Hf2VN3 (P21/m) (spins alternating (010) planes) was studied in PBEsol, where its average volume per atom equals 10 Å^3/atom. trigonal ordered In₀.₂₅Ga₀.₇₅Te (P3m1, No. 156) (on the lattice of InGa3Se4) was studied in rev-vdW-DF2, where its calculated bandgap energy equals 0.0 eV.